Task: estimate the MACE-MPA-0 (machine-learned potential) result for fluorite-type NbH₂ (Fm-3m, no. 225).
Answer: G_Hill 57.44 GPa, aggregate Young's modulus Y (VRH) 159.1 GPa, elastic tensor component C11 301.7 GPa, elastic tensor component C12 195.7 GPa, elastic tensor component C44 60.60 GPa and Hill-averaged Poisson ratio 0.385

Task: estimate the GGA-PBEsol result for Ba₃ZrSn₂O₉ (P4/mmm, no. 123).
Answer: crystal density 6.831 g/cm3, mean nearest-neighbour (NN) spacing 2.241 Å, a 4.163 Å, cell parameter along the c axis 12.41 Å and average of the 6 shortest interatomic distances from the Sn site 2.073 Å

Task: estimate the GGA-PBEsol result for Cr₄AlSnC₂ (P-6m2, no. 187).
Answer: net magnetization 0.1 μ_B/atom

Q: What does GGA-PBEsol give for Pt₃PdSi₄ (Pm, no. 6)?
A: The average of the 10 shortest interatomic distances from the Pd site is 2.660 Å.

Task: estimate the AM05 result for a sheet of PbO (-0.5% biaxial strain in its plane).
Answer: strain energy per atom 0.326 meV/atom and average in-plane stress σ_2D (+ tensile, − compressive) -0.257 N/m

Task: estimate the LDA result for AlMoN2 (P-3m1).
Answer: ΔH_f -1.3 eV atom⁻¹

Q: What does GGA-PBEsol give for K₂CuFeF₆ (P4/mmm, no. 123) (remark: doubtful: it includes the strain energy of another functional's geometry)?
A: The ΔH_f is -2.2 eV atom⁻¹.

Task: estimate the PW91 result for FeRhNi₂ (P3m1, no. 156).
Answer: net magnetization 1.2 μ_B/atom